{"compound": "yttrium-doped wurtzite Zn₀.₆₇Mg₀.₃₃O (12.5% of the cation sites) with 6.25% compensating cation vacancies", "system": "unstressed, disorder represented by a single Zn₂₃Mg₁₆Y₆O₄₈ quasirandom cell", "method": "DFT-LDA", "remark": "not checked against measurements", "stiffened longitudinal acoustic velocity along c [km/s]": 6.06}
{"compound": "a (001) superlattice of rock-salt MgO and BeO", "system": "7 and 1 cation planes in turn, stress-free", "method": "HSE06 on r2SCAN+rVV10 geometries", "remark": "not checked against measurements", "energy with respect to 0.875 rock-salt MgO + 0.125 wurtzite BeO [meV per formula unit]": 148.3}
{"compound": "B at the Σ9 (221)[1-10] symmetric tilt grain boundary in bcc Mo", "system": "1.12 solute atoms per nm²", "method": "DFT (PBEsol)", "remark": "the same calculation in r2SCAN missed its lab check", "solute segregation energy from its most stable site in bulk Mo to the most favourable segregation site (negative for exothermic segregation) [eV]": -2.90}
{"compound": "a-InGaZnO₄ functionalized with OH at 6.9 groups/nm²", "system": "F atom (in F4HOW; bonded to W; accepting an H bond from O; one of 4 alike) of the adsorbed product of the step O-WF5* + H2O → O-WF4(OH)* + HF (earlier: WF6 binds at O-H and loses F as HF), 0.86 nm⁻² coverage", "method": "PBEsol ΔSCF on r2SCAN+rVV10 geometries", "remark": "its lab check passed, but had no case like this; one small patch, and a learned potential made the glass; the surface is metastable, as it has a lower form; the product may have lower forms", "binding energy Eb of the fluorine 1s level with respect to the vacuum level of the surface without adsorbates (calibrated to one measured line) [eV]": 689.83}
{"compound": "α-cristobalite SiO₂(101) with 4.9 Q3 silanols per nm²", "system": "etch step (*NH)3SiF + CH3F(g) → (*NH)2SiF2 + *NH(CH3) (CH3F breaking the Si-N back bond; NH in place of three of the site's O neighbours), 1.63 nm² surface cell", "method": "ωB97M-V//r2SCAN+rVV10", "remark": "r2SCAN+rVV10 missed its lab check on barriers", "intrinsic activation energy (relative to the adsorbed reactant) [eV]": 2.83, "transition state energy with respect to the separated reactants [eV]": 2.45, "transition-state energy relative to the final state, ETS − EFS [eV]": 3.02}
{"compound": "WSi₂", "space_group": "No. 139", "system": "substitutional Ni impurity at the Si site (Ni_{Si})", "method": "r2SCAN + defect scattering theory", "remark": "not checked against measurements; only the initial slope, as a whole at.% may add far less; may not be converged with the cell's size; spin-orbit coupling would change it", "isotropic average of the dilute-limit defect resistivity per at.% [μΩ cm per at.%]": 157, "Δρ0,a/c in the dilute limit [μΩ cm per at.%]": 188, "specific residual resistivity along the c axis (dilute limit) [μΩ cm per at.%]": 96.0}
{"compound": "interstitial C near the interfaces of SiO₂ on 4H-SiC(0001) and (000-1)", "system": "1.0 Å into the amorphous SiO2 from interface 1, the Si face, (0001), of 4H-SiC against SiO2, bonded to 1 H + 1 O + 1 Si at charge +2, bonded to 1 O + 3 Si at charge -2", "method": "HSE06 hybrid DFT", "remark": "one site in one model; the defect moves or rebonds away from this site", "net spin moment of the cell at charge 0 [μB]": 0.00, "d_min of the C atom (bond to H, q = 0) [Å]": 1.098, "intrinsic atomic orbital (IAO) partial charge of C in charge state 0 [e]": -0.56}
{"compound": "a-InGaZnO (In:Ga:Zn = 2:1:2)", "system": "In atom (bonded to 5 O; 3.65 Å from the defect) at an O vacancy holding one H (charge -1; as H on metal; the missing O was bonded to 1 In, 1 Ga and 2 Zn; nearest metals Ga at 1.5 Å, In at 1.9 Å, Zn at 2.2 Å, In at 3.0 Å and In at 3.6 Å)", "method": "HSE06 on r2SCAN geometries", "remark": "such values missed their lab check, which had only other elements; a learned potential made the glass; metals trap two of the electrons, and in HSE06 such forms are almost never as stable as charge +1", "¹¹⁵In quadrupolar coupling constant C_Q [MHz]": 272}
{"compound": "the gas-phase protolysis Rh(acac)3 + HCl → Rh(acac)2Cl + Hacac", "system": "Hacac: acetylacetone (enol), acac: acetylacetonate", "method": "ωB97X-D3(BJ)", "Rh-Cl bond length in the first product (bond formed by the reaction) [Å]": 2.22, "first-product Mayer bond order for the newly created Rh–Cl bond": 1.05, "Rh Hirshfeld charge (first product) [e]": 0.55, "distance between the newly bonded H and O atoms in the second product [Å]": 1.01, "Mayer bond order between the newly bonded H and O atoms in the second product": 0.86}
{"compound": "the reaction Al(CH3)2ClF* → Al(CH3)2Cl* + F* on Al-terminated RuAl(100)", "method": "RPBE//rev-vdW-DF2", "reaction barrier measured from the adsorbed reactant [eV]": 0.76}
{"compound": "gas-phase electron-impact dissociative ionization Co(SiH₃)(CO) + e⁻ → CO⁺ + Co(SiH₃) + 2e⁻", "method": "CCSD(T)//ωB97X-D3(BJ)", "remark": "not checked against measurements", "thermochemical threshold at 0 K [eV]": 15.41}
{"compound": "adlayer of vtms on Al-terminated θ-CuAl2(001)", "system": "1.83 nm² cell, vtms: vinyltrimethylsilane, SiC5H12", "method": "rev-vdW-DF2", "surface work function at 0.5 adsorbates/nm² [eV]": 4.02, "average Bader charge per adsorbate at a coverage of 0.5 nm⁻² [e]": -1.39, "surface work function at 1.1 adsorbates/nm² [eV]": 4.01, "average Bader charge per adsorbate at a coverage of 1.1 nm⁻² [e]": -1.40, "surface work function at 1.6 adsorbates/nm² [eV]": 3.96, "surface work function at 2.2 adsorbates/nm² [eV]": 3.98}
{"compound": "NiAs-type CuSn", "space_group": "P63/mmc", "system": "r2SCAN structure", "method": "PBEsol + Boltzmann transport with a constant mean free path", "remark": "the same calculation in r2SCAN missed its lab check", "295 K Hall concentration (unsigned, from the mean Hall coefficient) [×10²² cm⁻³]": 9.80, "Hall mobility at 295 K normalized to a 1 nm mean free path [cm²/Vs]": 0.708}
{"compound": "pre-reactive complex for gas-phase ligand exchange between SnCl₄ and AlI₃ to form SnCl₃I and AlClI₂", "system": "spin-zero state", "method": "PW6B95-D3(BJ)//ωB97X-D3(BJ)", "remark": "not checked against measurements", "enthalpy relative to the separated reactants at 298 K [kJ mol⁻¹]": -36.5}
{"compound": "monoclinic HfO2", "space_group": "P21/c", "system": "Li on Hf's site, net spin 1 μB at charge 0 and 0 μB at charge -1", "method": "DD-r2SCAN", "remark": "the host also self-traps holes; such values missed their lab check", "photon energy of vertical emission on hole capture at charge -1, if radiative [eV]": 0.43, "vertical optical transition energy for hole ionization at q = 0 [eV]": 3.58}
{"compound": "Cu diffusion along the (10-12)[1-210] symmetric tilt grain boundary in hcp Ru", "method": "DFT (PBEsol)", "remark": "the same calculation in r2SCAN missed its lab check", "segregation energy relative to the most stable site in bulk Ru (negative = favourable) [eV]": -0.60}